- Hf2Fe3Ge [R-3m]: r2SCAN elastic constant (C11) 325 GPa, elastic constant (C12) 88.2 GPa, elastic constant (C13) 73.3 GPa, elastic constant (C33) 298 GPa, elastic constant (C44) 79.6 GPa, elastic constant (C14) 2.5 GPa